DFT results

beta-silicon nitride (P63/m, hexagonal), chromium incorporated on the silicon sublattice, charge -1, spin 3/2, about Cs symmetry, nucleus: N with 2 Si at 1.68 Å and 1 Cr at 1.89 Å, 1.89 Å from the atom with the most spin by HSE06 -> principal component of A(¹⁴N) with the smallest absolute value -2.99 MHz, intermediate-magnitude principal value of the ¹⁴N hyperfine tensor -4.78 MHz, ¹⁴N HFC tensor principal value of greatest magnitude -5.66 MHz, part of the ¹⁴N hyperfine constant a_iso due to core-electron spin polarization -0.03 MHz
gallium nitride (GaN), oxygen-fluorine pair (O_{N}–F_{i}), charge +1, spin 1/2, about C1 symmetry, nucleus: N with 4 Ga at 1.93 to 1.96 Å, 2.77 Å from the atom with the most spin by HSE06 (remark: this charge is never the stable one) -> principal component of A(¹⁴N) with the smallest absolute value 8.44 MHz, intermediate-magnitude principal value of the ¹⁴N hyperfine tensor 8.56 MHz, ¹⁴N HFC tensor principal value of greatest magnitude 20.3 MHz, part of the ¹⁴N hyperfine constant a_iso due to core-electron spin polarization -3.78 MHz
disilicon dinitride oxide (Si2N2O) (Cmc21, orthorhombic), boron-hydrogen pair (B_{Si}–H_{i}), charge -1, spin 1/2, about C1 symmetry, nucleus: N with 3 Si at 1.71 to 1.74 Å, 2.59 Å from the atom with the most spin by HSE06 (remark: this charge is never the stable one) -> principal component of A(¹⁴N) with the smallest absolute value 3.27 MHz, intermediate-magnitude principal value of the ¹⁴N hyperfine tensor 3.29 MHz, ¹⁴N HFC tensor principal value of greatest magnitude 8.30 MHz, part of the ¹⁴N hyperfine constant a_iso due to core-electron spin polarization -1.41 MHz
aluminum nitride (AlN), magnesium incorporated on the aluminum sublattice, charge 0, spin 1/2, about C3v symmetry, nucleus: N with 3 Al at 1.84 to 1.88 Å and 1 Mg at 1.99 Å, 3.33 Å from the atom with the most spin, mean of 3 alike by HSE06 -> principal component of A(¹⁴N) with the smallest absolute value -0.66 MHz, intermediate-magnitude principal value of the ¹⁴N hyperfine tensor -0.67 MHz, ¹⁴N HFC tensor principal value of greatest magnitude 5.60 MHz, part of the ¹⁴N hyperfine constant a_iso due to core-electron spin polarization -2.00 MHz